DFT results

crystal; symmetry; case; method; result
Hf3Ir; I-42m; -; G0W0 from r2SCAN; "G0W0 quasiparticle lifetime of electrons 2 eV above the Fermi level 4.88 fs; single-shot GW inelastic MFP of excited electrons at 2 eV 0.7 nm; single-shot GW inelastic MFP of excited electrons at 5 eV 0.3 nm; quasihole lifetime at 2 eV from one-shot GW 2.7 fs; inelastic mean free path (IMFP) of 2 eV holes from G₀W₀ 0.8 nm"
Sc3Rh4Hg; R-3m; (11-20) surface; r²SCAN; WF 4.16 eV